Compound	System	Theory	Remark	Arrhenius activation energy of the reaction from the adsorbed state at 250 °C [eV]	Base-10 logarithm of the unimolecular rate constant from the adsorbed state in s⁻¹ at 250 °C	Base-10 logarithm of the reverse rate coefficient in s⁻¹ at 250 °C	log10 of the reaction probability at 250 °C
bare (0001) face of ruthenium	reaction Ru(cymene)(chd) → C16H21Ru* + H* (by C-H scission; Ru(cymene)(chd) = (1,3-cyclohexadiene)(p-cymene)ruthenium) at a full inhibitor layer of butanethiol (bound by BuSH → C4H9S* + ½ H2; 5.7 per nm²), less one molecule per cell,, surface cell area 1.57 nm², p = 10 Pa	transition-state theory on rev-vdW-DF2//r2SCAN+rVV10	not checked against measurements; an unconfirmed saddle; with estimated vibrations	1.19	0.8	9.0	-12.3